DFT results

N12 predicts that the (1 0 0) facet of Ti₈Si [I4/mmm] (17.2 Å film) has a N(E) within ~0.2 eV of EF of 1.331 states/eV per atom.
MVS predicts that the (1 0 1) facet of tetragonal Cr₂B (9.8 Å film) has a N(E) within ~0.2 eV of EF of 0.980 states/eV per atom.
r2SCAN meta-GGA predicts that CaY₂Te₃ [P3̄m1] has a N(E) within ~0.2 eV of EF of 0.359 states/eV per atom.
MGGAC predicts that the (1 1 0) facet of Ca₄PdIn [C2/c] (14.5 Å film) has a N(E) within ~0.2 eV of EF of 0.516 states/eV per atom.